DFT results

r2SCAN+U gives the (011) orthorhombic FeAlF5 surface (Immm) (F termination above AlF, from the bulk band edges) an electron affinity (EA) of 6.0 eV.